Crystal & Symmetry & System & Functional & Remark & Result \\
\hline
Zn$_2$SnO$_4$ & P4$_1$22, No. 91 & Y-for-Zn substitution, Wyckoff position 4c, coordinated by 4 O at an average distance of 1.99 Å & HSE06 & a further charge may be stable; this method missed its lab check & highest stable charge state 1 e; lowest stable charge state q 0.00 e \\
P diffusion within the Σ5 symmetric tilt grain boundary with (310) boundary plane and [001] tilt axis in fcc Cu & - & - & PBEsol & the same calculation in r2SCAN missed its lab check; may depend on the cell's width & Q = E$_f$ + E$_m$ along [1-30] (E$_f$ = 0 if no defect must form) 1.49 eV; change in diffusion activation energy from bulk to boundary (direction of lowest activation energy) -1.05 eV; segregation-corrected activation energy difference, Q$_{gb}$ + E$_{seg}$ − Q$_{bulk}$ (easiest direction) -1.75 eV \\
bare α-Al2O3(0001) & - & Si atom (in SiH2; bonded to 2 H, and to 3 O of the surface) of reacted SiH2Cl2 (split into SiH2 (on O) and 2 × Cl (on Al)), coverage 0.73 per nm² & r²SCAN+rVV10 & other products may be lower & minimum bond distance r$_{min}$(Si–H) 1.47 Å; longest Si–H bond length 1.49 Å; closest Si–O contact distance to the surface 1.70 Å; longest Si–O bond length to the surface 2.00 Å; z − z(top heavy atom of the adsorbate-free surface) 1.1 Å \\
LiRuIn2 & Fm-3m & - & LAK & not checked against measurements & ρ₀λ product (constant mean free path approximation) 9.89 ×10⁻¹⁶ Ω m² \\
amorphous indium gallium zinc oxide with an atomic ratio of In:Ga:Zn = 5:1:6 & - & In atom (bonded to 6 O; 3.66 Å from the defect) at an O vacancy holding one H (charge +1; as H on metal; the missing O was bonded to 4 In; nearest metals In at 1.9 Å, In at 2.3 Å, In at 2.3 Å, In at 2.4 Å and In at 3.8 Å) & HSE06 on r²SCAN geometries & such values missed their lab check, which had only other elements; a learned potential made the glass; the sign means little, as η is near 1 & ¹¹⁵In quadrupole coupling C_Q (eQV_zz/h) 252 MHz \\
two H trapped at one O vacancy in amorphous InGaZnO$_4$ & - & averaged over sites & DD-PBE0 + transition-state theory with r²SCAN prefactors & a learned potential made the glass; not checked against measurements & log10 hop frequency per second over the lowest barrier taking two H bonded to metals to one H bonded to a metal plus a hydroxyl, charge 0, 100 °C -3.9; log10 hop frequency per second over the lowest barrier taking two H bonded to metals to one H bonded to a metal plus a hydroxyl, charge 0, 250 °C 1.0; log10 hop frequency per second over the lowest barrier taking two H bonded to metals to one H bonded to a metal plus a hydroxyl, charge 0, 400 °C 3.9 \\
adsorbate-free β-Mo$_2$N(001) & - & surface Mo atom (bonded to 2 N; 0.4 Å below the surface's top heavy atom; one of 8 alike) & PBEsol ΔSCF on r²SCAN+rVV10 geometries & its lab check passed, but had no case like this & Mo 3d5/2 binding energy shift relative to the substrate peak -0.25 eV \\
amorphous SiO2 with 4.1 Si-CH3 per nm² & - & band of the Si-C stretch of CH3 bonded to Si (mixed with the motion of the slab's own bonds; 4 modes per cell), 1.5 nm² cell & rev-vdW-DF2 & such values missed their lab check in r2SCAN+rVV10; one small patch, and a learned potential made the glass; less sure, as it couples to atoms that were held & ω$_{harm}$ (intensity-weighted mean) 756 cm-1 \\
bare Mo(110) & - & surface Mo atom (bonded to H and 10 Mo, and to C and Si of the adsorbate; 0.1 Å above the adsorbate-free surface's top heavy atom; one of 2 alike) beside reacted SiMe3Cl (split into C3H9Si (on Mo) and Cl (on Mo)), coverage 0.89 per nm² & RPBE ΔSCF on r²SCAN+rVV10 geometries & its lab check passed, but had no case like this; other products may be lower & molybdenum 3d5/2 electron binding energy below the Fermi level after calibration against a single experimental peak 227.80 eV; Mo 3d5/2 binding energy shift relative to the substrate peak -0.10 eV \\
a-Si$_3$N$_4$ surface bearing 4.3 NH$_2$ groups and 4.3 NH groups per nm² & - & reaction [C5H9O2]* + Hf(NMe2)4 → NMe2* + [C5H9O2]Hf(NMe2)3 (Hf(NMe2)4 = tetrakis(dimethylamido)hafnium) at a full inhibitor layer of pivalic acid (bound by tBuCOOH + NH2* → C5H9O2* + NH3; 3.4 per nm²), 1.16 nm² periodic slab, gas held at 10 Pa & transition-state theory on ωB97M-V//r²SCAN+rVV10 & not checked against measurements; from a constrained structure, not a true saddle; its edge-sharing tetrahedra may be unusually reactive; one patch of a glass that a learned potential made; other bonds change too; the final products' energy is unknown; the slab has a lower form; with estimated vibrations & log10(net TOF / s⁻¹) at 150 °C, without competing reactions -66.4; log10(net TOF / s⁻¹) at 250 °C, without competing reactions -55.0; log10(net TOF / s⁻¹) at 350 °C, without competing reactions -47.2 \\
PF$_2$ adsorbate on NiSi$_2$(111), Si-terminated & - & - & r²SCAN+rVV10//rev-vdW-DF2 & the same calculation in rev-vdW-DF2 missed its lab check & formation energy E$_f$ with respect to gaseous HF, PH$_3$ and H$_2$ -1.14 eV \\
a-ZrSiO$_4$ & - & reaction Si-O + H2O → Si-OH + H-O of one molecule with one Si-O bond, at one 1.67 Å bond picked as typical, with the attacked Si bonded to 4 O, and the leaving O to 1 Si and 2 Zr at angles of 126° and 129° to the bond, with the molecule beside it, before it reacts & r²SCAN+rVV10 & a learned potential made the glass; other bonds change too & net Bader charge of the silicon atom under attack 3.22 e; QTAIM charge of the leaving O atom -1.52 e; Bader charge of the molecule-derived O -1.34 e; q$_{Bader}$(transferred H) 0.67 e \\